Within DFT (r2SCAN), the 193Ir Mössbauer spectrum of ZnIrTeO6 (P-31c) is found to have a quadrupole splitting ΔEQ of Ir of -3.94 mm/s, an electric field gradient Vzz at Ir of -24.4 ×10²¹ V/m² and a (Vxx − Vyy)/Vzz at the Ir site of 0.54.

GdZrSb (I4/mmm) was studied in DFT (PBEsol), where its electron-phonon mass enhancement parameter λ of minority-spin carriers equals 0.44 and its transport e-ph coupling strength of minority-spin electrons equals 0.46.